monoclinic Si$_{4}$Se$_{3}$S in No. 5 | HISS (remark: doubtful: it includes the strain energy of another functional's geometry) | energy of mixing from SiS and SiSe in the C2/m structure: 0.579 meV/atom
Si2SeS in C2 | r2SCAN+rVV10 | energy of mixing from SiS and SiSe in the C2/m structure: 0.237 meV/atom